{"compound": "amorphous In-Ga-Zn oxide (In:Ga:Zn = 1:3:2)", "system": "O atom (bonded to 1 In, 1 Ga and 2 Zn at 1.89 to 2.33 Å), defect-free, quenched sample 2", "method": "LAK on r2SCAN geometries", "remark": "such values missed their lab check; a learned potential made the glass; the sign means little, as η is near 1", "¹⁷O QCC (C_Q) [MHz]": -3.61}
{"compound": "pristine W(110)", "system": "reaction Hthd → C11H19O2* + H* (in which further bonds part too; Hthd = 2,2,6,6-tetramethyl-3,5-heptanedione (enol)), 10 Pa gas pressure, 1.48 nm² cell", "method": "transition-state theory on rev-vdW-DF2//r2SCAN+rVV10", "remark": "this method missed its lab check on sticking probabilities", "Arrhenius activation energy of the surface reaction starting from the adsorbed state at 250 °C [eV]": 0.45, "log10 of the rate constant from the adsorbed state in s⁻¹ at 250 °C": 8.6, "log10 of the reactive sticking coefficient at 250 °C": 0.0}
{"compound": "amorphous In-Zn oxide (In:Zn = 2:1)", "system": "In atom (bonded to 5 O at 2.11 to 2.19 Å), defect-free, quenched sample 2", "method": "r2SCAN with semicore states", "remark": "such values missed their lab check, which had only other elements; a learned potential made the glass; the sign means little, as η is near 1", "¹¹⁵In NQCC (C_Q) [MHz]": 57}
{"compound": "an O vacancy with added F near the interface of Al2O3 on GaN(0001)", "system": "0.8 Å into the amorphous Al2O3 from interface 1, the Ga face, (0001), of GaN against Al2O3", "method": "HISS", "remark": "one site in one model; shallow levels aren't counted", "charge state with the lowest formation energy at every Fermi level in the GaN gap [e]": 1}
{"compound": "amorphous In-Zn-O with In:Zn = 1:1", "system": "O atom (bonded to 1 In and 3 Zn; 2.85 Å from the defect) at interstitial H (charge -1; as H on metal; nearest metals Zn at 1.6 Å, In at 1.9 Å, Zn at 2.4 Å, Zn at 2.7 Å and In at 2.8 Å)", "method": "r2SCAN", "remark": "such values missed their lab check; a learned potential made the glass; usually not the lowest form at this charge", "¹⁷O QCC (C_Q) [MHz]": 2.57, "EFG asymmetry parameter η": 0.63}
{"compound": "Hf2Ga", "space_group": "I4/mcm", "system": "r²SCAN geometry", "method": "LAK + Boltzmann transport with a constant mean free path", "remark": "the same calculation in r2SCAN missed its lab check", "ordinary low-field Hall coefficient RH for B ∥ a at 295 K (negative for electrons) [×10⁻¹⁰ m³/C]": 0.508, "low-field ordinary RH (295 K, H ∥ c) [×10⁻¹⁰ m³/C]": 5.04, "orientationally averaged weak-field ordinary Hall coefficient at 295 K [×10⁻¹⁰ m³/C]": 2.02}
{"compound": "bare TiN(100)", "system": "tricarbonyl(trimethylenemethane)ruthenium adsorbed on a full inhibitor layer of butyltrihydroxysilane (bound by Si(nBu)(OH)3 → SiC4H11O3* + ½ H2; 5.6 per nm²), 1.78 nm² cell", "method": "r2SCAN+rVV10", "remark": "not checked against measurements; its electronic state is in doubt", "E_ads of the molecule (negative = bound) [eV]": -0.36}
{"compound": "polar o-Hf0.5Zr0.5O2 with 6.25% of the cations replaced by La and 1.56% of the O sites left vacant as compensation", "system": "in-plane lattice fixed to the polar phase's (001) plane at 0% biaxial strain, most stable orientation of this phase, one Hf15Zr15La2O63 special quasirandom structure", "method": "HSE06 on r2SCAN+rVV10 geometries", "remark": "not checked against measurements", "energy relative to the polar orthorhombic Pca2_1 film [meV per formula unit]": 0.0}
{"compound": "amorphous In-Ga-Zn oxide (In:Ga:Zn = 4:1:1)", "system": "In atom (bonded to 6 O; 3.82 Å from the defect) at an O vacancy holding one H (charge +1; as H on metal; the missing O was bonded to 4 In; nearest metals In at 2.0 Å, In at 2.1 Å, In at 2.2 Å, In at 2.8 Å and In at 3.7 Å)", "method": "r2SCAN", "remark": "such values missed their lab check, which had only other elements; a learned potential made the glass", "¹¹⁵In NQCC (C_Q) [MHz]": 125, "EFG asymmetry parameter η": 0.27}
{"compound": "OH-terminated amorphous Ta2O5 (4.7 OH nm⁻²)", "system": "bis(acetylacetonato)dicarbonylruthenium adsorbed, 1.27 nm² supercell", "method": "optB88-vdW//r2SCAN+rVV10", "remark": "not checked against measurements; crowded by its periodic images; one patch of a glass that a learned potential made; the slab has a lower form", "E_ads of the molecule (negative = bound) [eV]": -1.91}
{"compound": "CH2N* on Ru(10-11)", "method": "r2SCAN+rVV10//rev-vdW-DF2", "remark": "the same calculation in rev-vdW-DF2 missed its lab check", "ΔEf (vs. CH4(g), NH3(g), H2(g)) [eV]": 0.46}
{"compound": "Sn at the coincidence interface of Cu(111) with Ru(0001)", "system": "one solute atom per 0.72 nm², matched at 13:12 surface cells, rotated by 16.1°, Ru strained by -2.7% and -2.7%", "method": "RPBE", "remark": "the same calculation in r2SCAN missed its lab check; an idealized interface, with no sites tried inside the Ru; the conductor would break within itself first", "Rice-Wang strengthening energy per solute atom (positive = strengthening, negative = embrittling), solute remaining on the Cu surface [eV]": -0.71}
{"compound": "Ca adatom on a free-standing 1H-MoS2 monolayer with a V_S2 column vacancy (top and bottom S of the same column missing)", "method": "rev-vdW-DF2 on r2SCAN+rVV10 geometries", "remark": "not checked against measurements", "penetration barrier through the sheet from the landing site [eV]": 5.79}
{"compound": "the reaction TaH2* → TaH* + H* on Si-terminated TaSi2(10-12)", "method": "rev-vdW-DF2", "remark": "this method puts whole depositions too far uphill; the surface itself rearranges", "reaction energy at infinite separation of the adsorbed species [eV]": 0.22}
{"compound": "three-step thermal ALD of Ir on the Ir(111) surface with sequential IrCl3, HI and H2 exposures", "system": "doses: 10 Pa for 2 s then 100 Pa for 10 s then 100 Pa for 10 s, with 5 s purges", "method": "a mean-field microkinetic model on RPBE//rev-vdW-DF2 (worse than guessing on published processes)", "remark": "this model missed its lab check; no growth of Ir; that may be false, as this functional puts deposition too far uphill", "net number of Ir atoms deposited per unit area per cycle at 100 °C [atoms/nm²]": 0.00}
{"compound": "rutile TiO2 supercell (8 formula units) with 1 Si substituting for Ti", "system": "(110) layer locked in plane to the MoO2 lattice, single-domain monoclinic Cm, parent rutile cell with b ≥ a, all lattice vectors held fixed, 0 K", "method": "PBEsol", "remark": "the same calculation in r2SCAN+rVV10 missed its lab check; for one orientation of the dopants; the cell is polar, so this may be a frozen ferroelectric's response; undoped rutile TiO2 comes out much too soft", "relative permittivity normal to the film between −1 and +1 MV/cm": 82.6, "out-of-plane induced polarization at 1 MV/cm [μC/cm2]": 7.23, "out-of-plane energy storage density at 1 MV/cm [J/cm³]": 3.54}